DFT results

- BaSrZn$_2$SiAl (P3m1): DFT-PBEsol (remark: doubtful) polarization-averaged intraband plasma energy 3.620 eV, ħω_p,ab 4.388 eV, Drude ħω_p (c-axis component) 0.893 eV, ρ × λ parallel to the c axis 102.6 10⁻¹⁶ Ω m²